Calculated properties

| compound | symmetry | case | experiment | functional | remark | highest Γ-point phonon frequency [1/cm] |
|---|---|---|---|---|---|---|
| Ni₂CoPt | R3m, No. 160 | - | - | EAM (force field) | without LO-TO splitting | 299 |
| In₃BN₄ | Pm, No. 6 | - | - | PET-MAD-S 1.6 (machine-learned potential) | without LO-TO splitting | 1047 |
| MgGeN₂ | R3m, No. 160 | under biaxial strain of +1.6% in the (0001) plane | - | GGA-PBEsol | without LO-TO splitting | 804 |
| AlScYN₃ | P3m1, No. 156 | - | - | GGA-PBEsol | without LO-TO splitting | 660 |
| Na2PbGeS4 | C2/m | - | - | GGA-PBEsol | without LO-TO splitting | 266 |
| Na₃Cl₂Br | P-6m2, No. 187 | - | - | MACE-MPA-0 (machine-learned potential) | without LO-TO splitting | 252 |
| cubic perovskite NbKO₃ | - | fixed AgNbO₃ cell | unstrained NbKO3 (cubic, Pm-3m): highest zone-centre phonon = 826 cm⁻¹ (710 K, LO3 mode, IR reflectance) | LAK | without LO-TO splitting | 493 |
| CdMgSeTe | Pmm2, No. 25 | - | - | PET-OMat-S (machine-learned potential) | without LO-TO splitting | 254 |